DFT results

Calculations on a free-standing (011) slab of monoclinic (P21/c) ZrO2 with 8 cation layers (surface peroxide formed by adding 1 O to each face of the 38 Å² cell) with one-shot HSE06 on r²SCAN+rVV10 orbitals and geometries (remark: not checked against measurements; the k-mesh can miss a band edge) yield an E_vac − E_VBM averaged over both surfaces of 7.74 eV, an E_ea averaged over the two sides of 2.57 eV and a calculated energy band gap (counting any surface states) of 5.16 eV.

With one-shot HSE06 on r²SCAN+rVV10 orbitals and geometries, we obtain for an unsupported (011) nanosheet comprising 8 cationic layers of orthorhombic Pca21-HfO2 (c-axis polarization, 37 Å² cell, 2 H2O added to each surface, 1 H⁺ relocated from the positively poled to the negatively poled surface) (remark: this method missed its lab check; sensitive to the arrangement of H; the k-mesh can miss a band edge) an ionization energy from the bulk VBM at the positive polar surface of 8.20 eV and an IE from the bulk valence band edge (P⁻ face) of 6.83 eV.

With HSE06 on r²SCAN+rVV10 geometries, we obtain for a freestanding (110)-oriented tetragonal Hf0.5Zr0.5O2 (P42/nmc) thin film with a thickness of 6 cation layers (1 H2O adsorbed on each side of the slab per 26 Å² cell, Hf and Zr on alternating planes, indexed to a 3.6 × 3.6 × 5.2 Å bulk cell) (remark: not checked against measurements; it may have no barrier to the lower form; sensitive to the arrangement of H; only metastable; the k-mesh can miss a band edge) an E_vac − E_VBM averaged over both surfaces of 7.49 eV, an E_ea averaged over the two sides of 2.20 eV and a calculated energy band gap (counting any surface states) of 5.30 eV.